Computed values

the reaction CO2* → CO* + O* on Si-terminated tetragonal MoSi2(112) precovered with 7.3 O per nm², 1.24 nm² cell | r2SCAN+rVV10//rev-vdW-DF2 (remark: the same calculation in rev-vdW-DF2 missed its lab check on clean surfaces' barriers; the layer has a lower arrangement that the search missed; the surface itself rearranges; counts from the reactant's rearranged layer; the top may be too high, as its layer is in a higher form than the reactant's; may include a further rebuilding of the surface; only an estimate, as no saddle converged) | energy of the transition state less that on the clean surface, both relative to the gas -0.69 eV
an adatom of Sc on free-standing monolayer 2H-WS2 | r2SCAN+rVV10 (remark: such values missed their lab check) | transition level above valence band (0/-1) 2.30 eV | transition level below conduction band (0/-1) -0.32 eV | transition level relative to the vacuum level (0/-1) -3.66 eV
gaseous hafnium tetrachloride (HfCl4), Hf atom (bonded to 4 Cl), isolated molecule | PBEsol ΔSCF on r2SCAN+rVV10 geometries (remark: its lab check passed, but lacked some of these elements; its calibration, in a metal, may not carry over; less sure for a transition metal in a compound) | core-level Hf 4f7/2 binding energy (from the vacuum level, calibrated to one measured line) 23.89 eV
Al in place of Ti at the 180° domain wall on (100) in tetragonal PbTiO3, with a and b clamped to SrTiO3, charge -1, defect at (0.5, 0.5, 0.5) of the non-polar parent's cell, one defect per 65 Å² of wall, wall moving held flat | HSE06 on r2SCAN+rVV10 geometries (remark: not checked against measurements; may not be converged with the cell's length) | barrier for the same area of wall without the defect 0.402 eV
third transition state in the aqueous cleavage of the Si-H bond of Si(GeH3)3-H (a cluster model of SiGe) by OH⁻, 3 further explicit waters, etchant at 1 mol/L, associative path; at this point: H transfer | ωB97M-V/SMD//B3LYP-D4 | intrinsic atomic orbital charge on the central Si 0.67 e | intrinsic atomic orbital charge on the leaving H -0.42 e
NiCl2(10-14) with one added NiCl2 unit, reaction Ni* + Cl* + Hhfac(g) → Ni(hfac)* + HCl(g) at the added Ni atom (originally bonded to 4 Cl), 1.44 nm² cell | RPBE//r2SCAN+rVV10 (remark: not checked against measurements; its electronic state is in doubt) | reaction energy of the ligand's uptake 0.39 eV
amorphous InGaZnO4 cooled from the melt at 3 K/ps, In atom (bonded to 6 O; 2.60 Å from the defect) at interstitial H (charge +1; as a hydroxyl; nearest metals Ga at 2.5 Å, Ga at 2.6 Å, In at 2.6 Å, In at 2.7 Å and In at 2.7 Å) | HSE06 on r2SCAN geometries (remark: such values missed their lab check, which had only other elements; a learned potential made the glass) | quadrupole coupling C_Q of ¹¹⁵In -405 MHz
CH3CH(CH3)NCCHNC(CH3)CH3* fragmentation step giving CH3CH(CH3)NCCHN* + CH3CCH3* on a CoSi(100) slab with an Co/Si mixed termination | optB88-vdW//rev-vdW-DF2 (remark: the same calculation in rev-vdW-DF2 missed its lab check) | activation barrier from the adsorbed reactant 1.11 eV | energy of the transition state relative to the gas-phase reactant -2.43 eV
Rh self-diffusion along the coincidence interface of Rh(111) with Al-terminated α-Al2O3(0001), matched at 3:1 surface cells, rotated by 30°, Al2O3 strained by -2.2% and -2.2% | DFT (r2SCAN) (remark: this method missed its lab check; an idealized interface; the cell's two interfaces act on each other across the thin layer) | formation energy of the Rh vacancy 1.06 eV | formation energy of the Rh self-interstitial 3.10 eV
H_Si in NiSi(111) (Ni/Si-terminated, site depth 0.3 Å), axes b < a < c, H sits at the side of the vacancy, whose formation is included | rev-vdW-DF2 | height of H above the clean surface's top atoms 0.03 Å | displacement of H from the lattice site 0.98 Å | distance from H to the nearest Ni 1.62 Å | Bader charge of H -0.23 e | largest displacement of a host atom 0.21 Å
4H-SiC, interstitial Au atom (Au_{i}), net spin 0 μB at charge +1 and 1 μB at charge 0, in a metastable form at charge +1 | HISS (remark: one charge is never the lowest (negative U)) | mass-weighted displacement ΔQ between the charge states (+1/0) 3.61 amu^½ Å | largest displacement of an atom between the charge states (+1/0) 0.28 Å
interstitial vanadium inside the layer in free-standing monolayer 2H-MoSe2 | rev-vdW-DF2 (remark: not checked against measurements) | binding energy of the free neutral atom to the sheet (positive if bound) 2.80 eV
AlMe2Cl adsorbed on fluorinated monoclinic HfO2(001), with 7.6 bridging F per nm², coverage 0.95 per nm², intact | r2SCAN+rVV10 (remark: one of several forms of this termination; the surface is metastable, as it has a lower form) | net Bader charge on the adsorbate 0.14 e | vacuum level shift on adsorption 0.34 eV
SiBrCl on Si-terminated HfSi(210) (b < c < a setting) | rev-vdW-DF2 | shortest bond from adsorbate Cl to surface Hf 2.66 Å | shortest bond from adsorbate Si to surface Hf 2.57 Å | shortest bond from adsorbate Br to surface Hf 2.79 Å | Cl-Si bond length within the adsorbate 2.27 Å | Si-Br bond length within the adsorbate 2.46 Å
W (Im-3m), Ta on W's site at the 1/2⟨111⟩ edge dislocation, Burgers vector 1/2⟨111⟩, line along ⟨112⟩, glide plane (110), one defect per 7.7 Å of line | DFT (PBEsol) | distance from Ta to its nearest atom (in the bulk) 2.75 Å | Löwdin charge of Ta (in the bulk) 0.07 e
the reaction N2H4* + Cl* → NH2NH* + HCl* on Rh(111) precovered with 6.0 Cl per nm², 1.01 nm² cell | rev-vdW-DF2 | N-H distance in the transition state (breaking bond) 2.29 Å | H-Cl distance in the transition state (forming bond) 1.34 Å | magnitude of the transition state's imaginary frequency (rigid slab) 466 cm-1 | net Bader charge on the adsorbate in the transition state 0.03 e | zero-point correction to the forward barrier -0.17 eV
wurtzite-structure AlN containing 4.17 at.% magnesium and 2.08 at.% vanadium relative to total cations, stress-free, one quasi-random Al45Mg2VN48 cell | DFT (PBEsol) (remark: the same calculation in r2SCAN+rVV10 missed its lab check) | optical permittivity perpendicular to c 4.76 | optical permittivity along c 5.06
a Si dangling bond (backed by two Si and one O) with added F near the interface of La-doped HfO2/SiO2 on Si(001), 0.5 Å into the Si from interface 1, the upper (001) face of Si against SiO2 | DFT (r2SCAN) (remark: one site in one model; the site was built around H, so may be tight; a lower structure may be missing; not checked against measurements) | binding energy (positive if bound) relative to interstitial F 6.6 Å into the Si (Fermi level at the VBM of Si) 3.09 eV | binding energy (positive if bound) relative to interstitial F 6.6 Å into the Si (Fermi level at mid-gap of Si) 3.47 eV | binding energy (positive if bound) relative to interstitial F 6.6 Å into the Si (Fermi level at the CBM of Si) 3.54 eV
a shorted capacitor of tetragonal (P4mm) BaTiO3 (001) between Pd(001) electrodes, 17 cation planes thick, ending in BaO, fcc Pd strained to fit the film, abrupt single-domain model | spin-polarized r2SCAN+rVV10 on geometries relaxed without spin (remark: the same calculation in HSE06 missed its lab check) | electron barrier (interface that the polarization points away from) 1.25 eV | electron barrier (interface that the polarization points toward) 0.92 eV | hole barrier (interface that the polarization points away from) 0.97 eV | hole barrier (interface that the polarization points toward) 1.30 eV
gas-phase dissociative ionization e⁻ + ZnMe(SH) → ZnMe + SH⁺ + 2 e⁻ | B2GP-PLYP-D3(BJ)//ωB97X-D3(BJ) (remark: not checked against measurements) | thermochemical threshold energy at 0 K 13.94 eV
the reaction CH3CH* → CH3* + CH* on Al/Ir-terminated IrAl(110) | optB88-vdW//rev-vdW-DF2 (remark: not checked against measurements) | reaction energy (each species adsorbed separately) 0.37 eV
the reaction SiClI2* → SiI2* + Cl* on Si-terminated ZrSi2(021) (axes c < a < b) | RPBE//rev-vdW-DF2 (remark: not checked against measurements) | reaction energy (each species adsorbed separately) -0.75 eV
β-Si3N4(0001) with 6.0 NH2 and 6.0 NH per nm², etch step (*N)SiF3 + H2O(g) + H2O(g) → *NH + H2O(g) + SiF3(OH)(g) (H2O breaking the last Si-N back bond, with a second H2O as the proton's relay; once the site has reacted with 2 HF; the site also has a dative bond), 1.50 nm² cell | ωB97M-V//r2SCAN+rVV10 with a CCSD(T) cluster correction (remark: not checked against measurements; other bonds change too; the reference surface relaxed to a lower form) | reaction energy (from the separated reactants to the separated products) -0.27 eV
gaseous [Zn(NHtBu)2]2 | PBE0-D3(BJ) | dipole moment 1.91 D | HOMO energy -5.59 eV | calculated HOMO-LUMO gap 5.08 eV | zero-point energy 1451.9 kJ/mol | standard entropy at 298 K 803 J/(mol K) | harmonic wavenumber of the strongest infrared band 3125 cm-1